* phosphorus replacing a dangling-bond carbon atom back-bonded to three silicon atoms close to the interface of SiO2 with the polar surfaces of 4H-SiC, 0.9 Å deep in 4H-SiC, interface 2, C-face (000-1) 4H-SiC/SiO2: HISS (remark: one site in one model; not checked against measurements) passivation reaction energy (negative if exothermic) exchanging atoms with black P and graphite (Fermi level at mid-gap of 4H-SiC) -1.09 eV